Simulation summary

r²SCAN run on Cu4MgNiGa2S8 in I-4m2 finished: cell volume per atom = 18.5 Å³/atom